First-principles data

r2SCAN+rVV10//rev-vdW-DF2 gives SiH2I on the Ni-terminated (100) surface of δ-Ni2Si (axes b < a < c) bearing 5.7 Cl atoms per nm² (lateral cell area: 1.05 nm²) (remark: the same calculation in rev-vdW-DF2 missed its lab check on clean surfaces; a pose with a barely broken bond is lower; an adsorbed state may be short-lived) a change in adsorption energy from the clean surface (positive if weaker) of 0.63 eV.